Simulation summary

Task: estimate the transition-state theory on r2SCAN+rVV10 result for trimethylindium adsorbed on a full inhibitor layer of (dimethylamino)trimethylsilane (bound by SiMe3(NMe2) + H* → SiC3H9* + C2H7N; 2.5 per nm²) on a-HfO₂ with a surface OH coverage of 6.7 per nm² (10 Pa gas pressure, 1.19 nm² cell) (remark: not checked against measurements; one patch of a glass that a learned potential made; with estimated vibrations).
Answer: log10 θeq of the intact molecule at 250 °C, neglecting reactions -9.6

Task: estimate the r2SCAN+rVV10 result for the reaction Ru(cymene)(chd) → C16H21Ru* + H* (by C-H scission; Ru(cymene)(chd) = (1,3-cyclohexadiene)(p-cymene)ruthenium) on TiN(111) with θ(O) = 1 at the next N sites and θ(H) = 1/3 on top of the O (lateral cell area: 0.93 nm²) (remark: crowded by its periodic images).
Answer: H–O separation at the saddle point for the bond that forms 0.96 Å, C–O separation at the saddle point for the bond that forms 1.95 Å, dTS(C–H) of the bond cleaved in the reaction 2.76 Å and lower bound on the magnitude of the imaginary vibrational frequency at the transition state 351 cm^-1

Task: estimate the optB88-vdW//r2SCAN+rVV10 result for the reaction MoCl5 → MoCl4* + Cl* at a full inhibitor layer of phenol (bound by phenol → C6H5O* + ½ H2; 2.7 per nm²), less one molecule per cell, on clean W(110) (lateral cell area: 1.48 nm²) (remark: not checked against measurements).
Answer: transition-state energy referenced to the reactants at infinite separation -3.94 eV, reaction barrier from the adsorbed state 0.11 eV, transition-state energy difference between the inhibited and uninhibited surfaces (inhibited − uninhibited, each at its best site) 2.06 eV and reaction energy with the products still adsorbed, referenced to the separated reactants -4.68 eV

Q: What does transition-state theory on r2SCAN+rVV10 give for tricarbonyl(trimethylenemethane)ruthenium adsorbed on a full inhibitor layer of (3-aminopropyl)triethoxysilane (bound by APTES + H* → SiC7H18NO2* + C2H6O; 0.7 per nm²) on methyl-terminated amorphous SiO₂ with residual OH (2.8 Si-CH₃ and 1.4 OH per nm²), a model of SiOCH (10 Pa gas pressure, 1.45 nm² cell) (remark: not checked against measurements; one patch of a glass that a learned potential made; the slab may have a lower form; with estimated vibrations)?
A: The log10 θeq of the intact molecule at 250 °C, neglecting reactions is -8.1.

Task: estimate the r2SCAN+rVV10 result for triisobutylaluminium adsorbed on a full inhibitor layer of butanethiol (bound by BuSH → C4H9S* + ½ H2; 5.7 per nm²), less one molecule per cell, on clean Ru(0001) (lateral cell area: 1.57 nm²).
Answer: d_min(Al_molecule–H_inhibitor) 2.79 Å, h(Al) of the precursor above the uppermost heavy atom of the unperturbed layer 0.8 Å and net Bader charge on the adsorbed molecule -0.01 e